First-principles data

Q: What does MS2 give for a sheet of trigonal Cl1 Sb1 Te1 (No. 156) (2-layer) (remark: doubtful)?
A: The conduction band minimum below the vacuum level is 6.2 eV.